DFT results

At the DFT (r2SCAN) level, a neutral molybdenum antisite on the palladium site (MoPd) (site 2 of 2) in MoPd3 (No. 139) (36-atom supercell, Mo-rich conditions) shows a formation energy of 0.6 eV. According to DFT (PBEsol), a neutral interstitial carbon atom (C(i)) in SrPtGa (No. 187) (24-atom supercell, elemental reference states) (remark: doubtful) has a formation energy of 2.3 eV. At the hybrid DFT (HSE06) level, a neutral silicon vacancy (VSi) (site 2 of 4) in ordered Ge0.3Si0.7 (No. 119) (50-atom supercell, Si-rich conditions) (remark: doubtful: it includes the strain energy of another functional's geometry) shows a formation energy of 4.4 eV. At the AM05 level, a neutral interstitial boron atom (B(i)) in MgLa2CBi (No. 123) (40-atom supercell, elemental reference states) (remark: doubtful: it includes the strain energy of another functional's geometry) shows a formation energy of 2.1 eV. According to PET-MAD-S 1.6 (machine-learned potential), a neutral interstitial hydrogen atom (H(i)) in ScCoSn4 (No. 69) (24-atom supercell, elemental reference states) has a formation energy of 0.2 eV. At the hybrid DFT (HSE06) level, a neutral Ga-on-Au antisite (site 2 of 3) in Sr2Au4Zn3Ga (P-4m2) (30-atom cell, from the pure elements) (remark: doubtful: it includes the strain energy of another functional's geometry) shows a formation energy of 0.4 eV. At the DFT (r2SCAN) level, a neutral oxygen vacancy (VO) (site 1 of 4) in MgCd3Zn2O6 (No. 146) (24-atom supercell, elemental reference states) shows a formation energy of 2.5 eV. At the MACE-MPA-0 (machine-learned potential) level, a neutral titanium vacancy (VTi) in Ti2Co (No. 140) (24-atom supercell, Co-rich conditions) shows a formation energy of 1.8 eV. At the DFT (PBEsol) level, a neutral indium vacancy (VIn) (site 2 of 6) in In6PAs4Sb (No. 156) (36-atom supercell, elemental reference states) (remark: doubtful) shows a formation energy of 3.8 eV. At the DFT (r2SCAN) level, a neutral Ir vacancy (site 3 of 3) in Ir3NiSi2 (P-4m2) (24-atom cell, from the pure elements) shows a formation energy of 1.9 eV. At the DFT (PBEsol) level, the neutral silicon self-interstitial (Si(i)) in Sc3Si5 (No. 157) (24-atom supercell, Sc-rich conditions) shows a formation energy of 2.8 eV. At the MACE-MPA-0 (machine-learned potential) level, a neutral cobalt vacancy (VCo) in SrCo3B2 (No. 191) (36-atom supercell, elemental reference states) shows a formation energy of 1.9 eV. At the DFT (PBEsol) level, a neutral selenium vacancy (VSe) (site 3 of 3) in Cd6ZnS4Se3 (No. 160) (42-atom supercell, elemental reference states) shows a formation energy of 2.5 eV. At the DFT (LDA) level, a neutral zirconium vacancy (VZr) in Sc3ZrO (No. 221) (40-atom supercell, elemental reference states) (remark: doubtful: it includes the strain energy of another functional's geometry) shows a formation energy of 1.0 eV. At the DFT (r2SCAN) level, a neutral silver antisite on the zinc site (AgZn) in LaAg2Zn (No. 166) (32-atom supercell, elemental reference states) shows a formation energy of 0.1 eV. At the hybrid DFT (HSE06) level, a neutral silicon vacancy (VSi) (site 3 of 3) in Ca2Ni3ZnSi4 (No. 115) (30-atom supercell, elemental reference states) (remark: doubtful: it includes the strain energy of another functional's geometry) shows a formation energy of 1.5 eV. At the r²SCAN+D3(BJ)+SOC level, a neutral germanium vacancy (VGe) (5-fold site) in LaRuGe3 (No. 107) (25-atom supercell, elemental reference states) (remark: doubtful: it includes the strain energy of another functional's geometry) shows a formation energy of 2.3 eV. According to DFT (LDA), a neutral zinc vacancy (VZn) (5-fold site) in Sr2PtZn3Ge4 (No. 115) (30-atom supercell, elemental reference states) (remark: doubtful: it includes the strain energy of another functional's geometry) has a formation energy of 0.9 eV. At the SevenNet-l3i5 (machine-learned potential) level, a neutral O vacancy in Ba3In2O4S2 (I4/mmm) (33-atom cell, from the pure elements) shows a formation energy of 2.9 eV. According to DFT (r2SCAN), a neutral He interstitial in RbC (Pnma) (32-atom cell, Rb-rich) has a formation energy of 0.3 eV. According to DFT (r2SCAN), a neutral Ti vacancy (site 2 of 4) in Ti6NbBi (Amm2) (32-atom cell, from the pure elements) has a formation energy of 1.4 eV. At the DFT (PBEsol) level, a neutral gallium antisite on the titanium site (GaTi) in Ti3Ir2Ga3 (No. 189) (24-atom supercell, elemental reference states) shows a formation energy of 1.2 eV. At the DFT (PBEsol) level, a neutral aluminum vacancy (VAl) in Zr8Al2C3N3 (No. 164) (48-atom supercell, elemental reference states) shows a formation energy of 3.0 eV. According to r²SCAN+SOC, a neutral V-on-Mo antisite (next to 1 V and 7 W) in VW5Mo6 (Immm) (24-atom cell, from the pure elements) (remark: doubtful: it includes the strain energy of another functional's geometry) has a formation energy of -0.3 eV. At the MS-PBEl level, a neutral ruthenium antisite on the tantalum site (RuTa) in Ta2CrRu (No. 225) (32-atom supercell, elemental reference states) (remark: doubtful: it includes the strain energy of another functional's geometry) shows a formation energy of 1.8 eV. At the MACE-MPA-0 (machine-learned potential) level, a neutral arsenic vacancy (VAs) in Li3As (No. 194) (24-atom supercell, As-rich conditions) shows a formation energy of 3.5 eV. At the DFT (PBEsol) level, a neutral V vacancy in Zr2VAl3 (R-3m) (24-atom cell, from the pure elements) shows a formation energy of 1.6 eV. According to vdW-DF-C09, a neutral La interstitial in LaPd3In2 (P63/mmc) (36-atom cell, from the pure elements) (remark: doubtful: it includes the strain energy of another functional's geometry) has a formation energy of 1.6 eV. According to hybrid DFT (HSE06), a neutral Zn-on-In antisite in Ti9ZnIn2 (P4/mmm) (24-atom cell, from the pure elements) (remark: doubtful: it includes the strain energy of another functional's geometry) has a formation energy of 0.3 eV. At the SevenNet-l3i5 (machine-learned potential) level, a neutral interstitial carbon atom (C(i)) in Nb2MoSi2 (No. 127) (30-atom supercell, elemental reference states) shows a formation energy of 0.1 eV. At the DFT (PBEsol) level, a neutral oxygen vacancy (VO) in Y3CuO (No. 63) (30-atom supercell, elemental reference states) shows a formation energy of 6.3 eV. At the DFT (PBEsol) level, a neutral selenium vacancy (VSe) in ordered CdSe0.8Te0.2 (No. 82) (30-atom supercell, elemental reference states) shows a formation energy of 2.7 eV.